DFT results

crystal  system  method  remark  upper cutoff frequency for 50% of the cumulative phonon thermal conductivity [THz]  phonon MFP Λ at κ$_{cum}$/κ$_L$ = 50% [nm]
β-trisilicon tetranitride  Mg$_{Si}$ defect, charge -2, no free-carrier scattering, 1e20 defects/cm³, 300 K, relaxation-time approximation  PBEsol (partly with r2SCAN force constants) + T-matrix and Boltzmann transport  the same calculation in r2SCAN missed its lab check on dopants that give free carriers; the defect's scattering is probably a little low; this method makes the pure crystal's conductivity far too high  3.4  310